Simulation summary

| Crystal | Space group | Case | Theory | Result |
|---|---|---|---|---|
| hexagonal CaGa2Bi2 | #194 | - | r2SCAN+rVV10 | density of states within about 0.2 eV of the Fermi energy 0.038 states/eV per atom |
| cubic VAg3 | #221 | - | rev-vdW-DF2 | density of states within about 0.2 eV of the Fermi energy 0.707 states/eV per atom; Fermi-surface average of v_F 3.549 10⁵ m/s; spin polarization near the Fermi level 33.23 %; maximum atom-resolved spin moment 2.620 μ_B |
| trigonal NbMo2CrN4 | #156 | on the lattice of HfMo2CrN4 | r²SCAN | density of states within about 0.2 eV of the Fermi energy 0.578 states/eV per atom |
| hexagonal CaMnPH | #186 | on the lattice of CaCdPH | PBEsol | density of states within about 0.2 eV of the Fermi energy 0.448 states/eV per atom; spin polarization near the Fermi level -39.20 %; maximum atom-resolved spin moment 3.884 μ_B |